First-principles data

r²SCAN gives a thin (010)-oriented layer of Al₃CuRu₂ (about 12 Å thick ({110} on the underlying cubic axes), with Ir for the outermost Ru) a density of states within about 0.2 eV of the Fermi energy of 0.337 states/eV per atom.